Simulation summary

| Crystal | Symmetry | Theory | Volume [Å³/atom] |
|---|---|---|---|
| Cs2AuBr | Fm-3m | vdW-DF-cx | 35.9 |